Simulation summary

compound; space group; system; method; result
TbBiSe3; R3m, rhombohedral; (11-20) facet; r2SCAN+D4; specific surface energy 0.73 J m⁻²
AsTeSe4; C2/m, monoclinic; -; r2SCAN+D3; ΔE_f 0.01 eV atom⁻¹